crystal  space group  case  theory  work function [eV]
C2NbTa(11-20) slab  R-3m, #166  9.4-Å-thick slab  DFT (PBE)  4.0